First-principles data

Task: estimate the DFT (PBEsol) result for monoclinic ordered W0.5Mo0.5Si2 (100) (No. 12) (11.8 Å film).
Answer: density of states within about 0.2 eV of the Fermi level 0.438 states/eV per atom

Task: estimate the DFT (PBE) result for the (010) surface of WSiGe (Pmmn) (8.1 Å film).
Answer: density of states within about 0.2 eV of the Fermi level 0.706 states/eV per atom

Q: What does PW91 give for a slab cut parallel to the (001) plane of TaC (about 9 Å thick)?
A: The density of states within about 0.2 eV of the Fermi level is 0.314 states/eV per atom.

Task: estimate the DFT-LDA result for trigonal LiAuSn2 (10-10) (No. 164) (14.9 Å film) (remark: doubtful).
Answer: density of states within about 0.2 eV of the Fermi level 0.428 states/eV per atom